rhombohedral C<sub>6</sub>H<sub>12</sub>N<sub>3</sub>OP (R3m), at 4 GPa by rVV10 → m<sub>h</sub>* (harmonic average over directions) 1.939 m0
tetragonal Ti<sub>5</sub>Ru<sub>3</sub> (P4/mmm) by TPSS (remark: doubtful: it includes the strain energy of another functional's geometry) → formation energy per atom -0.6 eV/atom
monoclinic Zr<sub>2</sub>Sn<sub>2</sub>S<sub>7</sub>Se (Cm) by MACE-MPA-0 (machine-learned potential) → volume 25 Å^3/atom
Ga2InP2As (Pmm2) by PBEsol → volume 23 Å^3/atom
Sr2CdAl7 (P-4m2) by r2SCAN → mean density of states in a window of roughly ±0.2 eV centred on E<sub>F</sub> 0.201 states/eV per atom
Ag2F3 (P4/mmm) by HISS (remark: doubtful: it includes the strain energy of another functional's geometry) → total energy with respect to the R-3c structure 10.90 meV/atom
rhombohedral Mn<sub>2</sub>SbBi (R-3m) by PBEsol → volume 21 Å^3/atom
cubic SrCu (Pm-3m) by vdW-DF-cx → formation energy per atom 0.1 eV/atom
cubic Mn<sub>4</sub>Co<sub>8</sub>ZnIn<sub>3</sub> (Pm-3m), +0.5% biaxial strain in the (110) plane by r2SCAN (remark: doubtful) → strain energy 0.540 meV/atom, mean in-plane stress σ<sub>∥</sub> (positive = tensile) 1.262 GPa
trigonal Y<sub>3</sub>AgCd<sub>2</sub> (P-3m1) by MACE-MPA-0 (machine-learned potential) → bulk modulus B 56 GPa
monoclinic TaTiSi<sub>3</sub>C<sub>5</sub> (Cm), +2% uniaxial strain along [001] by PET-OMAD-S (machine-learned potential) → volume 12 Å^3/atom
rhombohedral Sc<sub>4</sub>CoAu<sub>2</sub>Ga (R-3m) by AM05 (remark: doubtful: it includes the strain energy of another functional's geometry) → formation energy per atom -0.6 eV/atom
AlLiMg2Se4 (I-42m, No. 121) by EV93 → orientationally averaged electronic relative permittivity ε<sub>r</sub>,∞ 4.401, isotropically averaged refractive index n(λ → ∞) 2.098, birefringence (n<sub>e</sub> − n<sub>o</sub>) 0.021
monoclinic Y<sub>8</sub>Te<sub>3</sub> (C2/m), +2% biaxial strain in the (100) plane by PBEsol → volume 29 Å^3/atom
trigonal SrCd<sub>2</sub>Sb<sub>2</sub> (P-3m1) by MACE-MPA-0 (machine-learned potential) → bulk modulus B 39 GPa
monoclinic ordered Mo<sub>0.75</sub>W<sub>0.25</sub>O<sub>3</sub> (Cm) by r2SCAN+rVV10 → calculated electronic band gap 2.0 eV
Ba2SnGeO6 (P4/mmm) by rSCAN → volume 13 Å^3/atom
monoclinic C<sub>4</sub>H<sub>11</sub>NO<sub>2</sub> (P2<sub>1</sub>/c), at 1.5 GPa by LDA → electron band mass 1.17 m0
rhombohedral CH<sub>6</sub>BF<sub>4</sub>N<sub>3</sub> (R3m), at 2 GPa by HSE06+D3 → electron band mass 2.01 m0
Ni7Al (I4/mmm) by SevenNet-l3i5 (machine-learned potential) (remark: without LO-TO splitting) → highest phonon wavenumber at q = 0 (without LO–TO splitting) 312 cm^-1
MnGe2O5 (P-1) by PBEsol (remark: not the ground state) → largest atomic spin magnetic moment 4.462 Bohr magnetons
hexagonal SrNiCuSi (P6<sub>3</sub>mc), -0.8% uniaxial strain along [11-20] by r2SCAN → average lateral strain 0.211 %
Ir3Pt4Cu (P4/mmm) by PBEsol → lowest zone-centre optic mode frequency (negative when imaginary) 50.49 cm^-1
V7Ru (I4/mmm), -1.5% uniaxial strain along [001] by r2SCAN → average lateral strain 0.495 %
hexagonal InGaS<sub>3</sub> (P6<sub>1</sub>), +1% biaxial strain in the (0001) plane by r2SCAN → electron band mass 0.26 m0
hexagonal AgGe (P6/mmm) by LDA (remark: doubtful: it includes the strain energy of another functional's geometry) → formation energy per atom 0.4 eV/atom
monoclinic Ti<sub>6</sub>AlGa<sub>2</sub>N<sub>3</sub> (C2/m), C2/m order with 67% unlike pairs by r2SCAN → mean density of states in a window of roughly ±0.4 eV centred on E<sub>F</sub> 0.439 states/eV per atom
hexagonal CaAuBi (P6<sub>3</sub>mc) by HSE06 → mean density of states in a window of roughly ±0.2 eV centred on E<sub>F</sub> 0.039 states/eV per atom
monoclinic MnGe<sub>2</sub> (C2/m) by r2SCAN → mean density of states in a window of roughly ±0.2 eV centred on E<sub>F</sub> 0.376 states/eV per atom, spin polarisation of the electronic states near the Fermi level -40.70 %, largest atomic spin magnetic moment 1.036 Bohr magnetons
CsAg2PS4 (I-42m) by PBEsol → formation energy per atom -0.5 eV/atom
monoclinic Sc<sub>2</sub>FeC<sub>2</sub> (C2/m) by PBEsol+DMFT → maximum dynamically screened moment of a d shell in the paramagnetic state 0.680 Bohr magnetons, largest instantaneous d-electron local moment 1.860 Bohr magnetons, QP mass enhancement 1.768
orthorhombic PbZrSe<sub>3</sub> (Pnma) by LDA → calculated minimum direct band gap 0.764 eV